Computed values

A surface Ir atom (bonded to 9 Ir, and to C of the adsorbate; 0.2 Å above the adsorbate-free surface's top heavy atom; one of 2 alike) beside the adsorbed product of the step ZnEt* → Zn* + Et* (earlier: ZnEt2 dissociates at its bond to Et) on clean Ir(111) surface (surface concentration Γ = 0.98 nm⁻²) was studied in RPBE ΔSCF on r2SCAN+rVV10 geometries (remark: its lab check passed, but had no case like this; the product may have lower forms), where its binding energy Eb of the iridium 4f7/2 level with respect to the Fermi energy after calibration to one experimental line equals 60.49 eV and its Ir 4f7/2 BE shift from the substrate signal equals -0.32 eV.